* Rb₂Sn₂SbBi [P3m1]: TPSSh (remark: doubtful: the step to a band edge, which was taken from another method's bands, may not hold here) theoretical band gap 0.44 eV
* MnFeNi4Ga2 [P4/mmm], +2% uniaxial strain along [001]: PBEsol+DMFT theoretical band gap 0.00 eV
* CuAgAl₂S₃Te [P1], P1 order with 50% unlike pairs: SCAN0 theoretical band gap 2.53 eV
* CrCoPt₂ [P4/mmm], +4.5% biaxial strain in the (001) plane, other dimensions held: HSE12s (remark: doubtful: it relaxed to a cell whose proportions differ from the given one's by over 8%) theoretical band gap 0.00 eV
* Hf₃SiO [Cmcm], at 4.5 GPa: GGA-PBEsol theoretical band gap 0.00 eV
* CoCuInSb [P2/m], +0.8% uniaxial strain along [010]: r²SCAN theoretical band gap 0.00 eV
* Ca₄Hf₃O₁₀ [I4/mmm]: AM05 theoretical band gap 3.46 eV
* In₄As₃PS₄ [Cm]: r²SCAN theoretical band gap 0.00 eV
* LiNbO₃ [R-3c], on the lattice of LiUO3: HSE theoretical band gap 3.04 eV; vs experiment: unstrained LiNbO3 (R3c): band gap 4.0 eV (approximate value)
* SrLa₂SnO₆ [R3], R3 order with 67% unlike pairs: GGA-PBEsol (remark: doubtful: a label or description may not fit the structure that was computed) theoretical band gap 3.72 eV
* Fe3Co2Ni7 [C2]: r²SCAN theoretical band gap 0.00 eV
* Hf₂SnS₄Te₂ [P3m1]: r²SCAN+D3(BJ) theoretical band gap 0.00 eV
* Pd₂AgAuZn [Cmcm]: HSE12s theoretical band gap 0.00 eV
* Sn2TiSe5Te [P3m1]: HSE theoretical band gap 0.00 eV
* La₂Rh₄CoAs₃ [P-4m2]: HSE theoretical band gap 0.00 eV
* Te2I [C2/m], +2.25% shear strain between [001] and [010]: rev-vdW-DF2 (remark: doubtful: the gap is so narrow that the bands may be crossed or inverted) theoretical band gap 0.09 eV; vs experiment: unstrained Te2I (phase not stated): band gap 0.69 eV (single crystal, thermal gap from conductivity, electrical conductivity vs temperature)
* Ca₂Sc₃GaB₄O₁₄ [R3], on the lattice of Ca2Al3GaB4O14: HSE theoretical band gap 6.49 eV
* Ba₃SiS₄O [R3m]: HSE theoretical band gap 3.92 eV
* BaMn₂As₂O [P4/mmm], spins parallel: DFT-LDA theoretical band gap 0.00 eV
* CdBAsO₅ [P3₁21]: r²SCAN theoretical band gap 2.33 eV
* In5Ga3Sb4As4 [R3m]: HSE theoretical band gap 0.00 eV
* SnTaO3 [C2]: r²SCANh (remark: doubtful) theoretical band gap 0.35 eV
* Ca4WSnO8 [P4/mmm], on the lattice of Sr4WSnO8: r²SCAN theoretical band gap 0.00 eV
* Ag₂CdSiS₂Se₂ [C2], -0.8% uniaxial strain along [010]: GGA-PBEsol theoretical band gap 0.64 eV